DD-PBE0 on HSE06 geometries run on monoclinic ZrO2, N dopant on an O site complexed with a Ti dopant on a Zr site, charge 0, spin 1/2, on the O site with 3 Zr at a mean 2.09 Å, about C1 symmetry, nucleus: Zr with 6 O at 2.05 to 2.25 Å and 1 N at 2.18 Å, 2.18 Å from the atom with the most spin (remark: hardly checked against measurements for such a metal; this charge is never the stable one; the isotropic part is numerically unsure by about 3 MHz; the isotropic part lacks core polarization) finished: ⁹¹Zr Fermi contact term A_iso = 11.1 MHz